Task: estimate the r²SCAN+rVV10 result for Sr10Bi4O3 (#139).
Answer: density 5.94 g/cm³, energy above competing phases 78 meV/atom, cohesive energy 3.96 eV/atom and states at Fermi level 0.37 per eV per atom

Task: estimate the r²SCAN+rVV10 result for TlAgCdTe3 (Cm).
Answer: density 6.46 g/cm³, energy above competing phases 58 meV/atom and cohesive energy 2.63 eV/atom